Computed values

orthorhombic Fr8Pd4SbAs3 [Imm2] by r2SCAN => density of electronic states g(E) within roughly 0.4 eV on either side of the Fermi level 0.566 states/eV per atom, alloy formation enthalpy from the Amm2 parent compounds Fr2PdAs and Fr2PdSb -7.068 meV atom⁻¹
tetragonal Ti3B2 [P4/mbm], C_i×, simulation box of 30 atoms by GAM => density of electronic states g(E) within roughly 0.4 eV on either side of the Fermi level 0.810 states/eV per atom
tetragonal Ti5GaSb2 [I4/mcm] by r2SCAN => density of electronic states g(E) within roughly 0.4 eV on either side of the Fermi level 0.807 states/eV per atom
Sn7C [P-43m] by r2SCAN => density of electronic states g(E) within roughly 0.4 eV on either side of the Fermi level 0.319 states/eV per atom, mixing energy relative to Sn and C in the Fd-3m structure 410.7 meV atom⁻¹
monoclinic La6PtZn5 [C2/m], V_Zn× (next to 8 La, 2 Pt and 4 Zn), simulation box of 36 atoms by PBEsol => density of electronic states g(E) within roughly 0.4 eV on either side of the Fermi level 0.915 states/eV per atom
cubic AgInBi [F-43m], V_Bi×, simulation box of 24 atoms by r²SCAN+D3(BJ)-ATM+SOC => density of electronic states g(E) within roughly 0.4 eV on either side of the Fermi level 0.420 states/eV per atom
tetragonal TaNb6 [I4/mmm], Ta_Nb× (site 2 of 3), simulation box of 35 atoms by PBEsol => density of electronic states g(E) within roughly 0.4 eV on either side of the Fermi level 1.397 states/eV per atom
hexagonal PbGe5Se6 [P-62m] by optPBE-vdW => density of electronic states g(E) within roughly 0.4 eV on either side of the Fermi level 0.189 states/eV per atom